First-principles data

the aqueous cleavage of the Si-N bond of Si(NH2)F2-NHSiH3 (a cluster model of silicon nitride) by F⁻ with NH4⁺, 3 further explicit waters, etchant at 1 mol/L, its parts already together, associative path / r2SCAN-D4/SMD//B3LYP-D4 (remark: this method missed its lab check; the vibrations don't confirm a saddle) / free energy of the Si–F bond-forming transition state TS1 relative to the isolated reactants at 25 °C 25.2 kJ mol⁻¹